First-principles data

According to r²SCAN, FeHf4C3 (P63/mmc, #194) has a net spin moment of 0.00 μB/atom. According to G0W0@HSE06, Ga3CsTe8Cl12 (P1, #1) (start: HSE06) has a smallest direct quasiparticle gap from G0W0 on top of HSE06 of 1.99 eV and a smallest vertical gap relative to the band gap Eg, both from HSE06-based G₀W₀ of 0.01 eV. According to r²SCAN+U, rutile VO2 (P42/mnm) has a mass density of 4.67 g/cm3. As measured, it has a density of 4.65 g/cm³ (tetragonal, theoretical density). According to GGA-PBEsol, CuAl2B2 (P4/mbm) has a compression modulus of 162 GPa.